First-principles data

- HgC₄N₂H₄Br₂ (No. 12): r²SCAN+rVV10 mean Bader charge on mercury atoms 0.86 e, mean Bader charge on carbon atoms 0.56 e, mean Bader charge on nitrogen atoms -1.29 e, mean Bader charge on hydrogen atoms 0.13 e, mean Bader charge on bromine atoms -0.51 e
- In1 Mg2 Sc1 (No. 123): DFT (r2SCAN) mean Bader charge on scandium atoms 1.22 e, mean Bader charge on magnesium atoms 0.75 e, mean Bader charge on indium atoms -2.71 e